Calculated properties

At the r²SCAN+D3(BJ) level, C8H26Al2N4 (P-1) (P = 1.5 GPa) (remark: doubtful) shows a m_h* (harmonic average over directions) of 2.994 m0.